SevenNet-0 (machine-learned potential) gives TaSb<sub>3</sub>O<sub>8</sub>F<sub>4</sub> (Fmmm) (remark: doubtful: the cell and its end members may not have kept one structure) an energy of mixing from TaO2F and SbO2F in the P42/mmc structure of -22.33 meV/atom.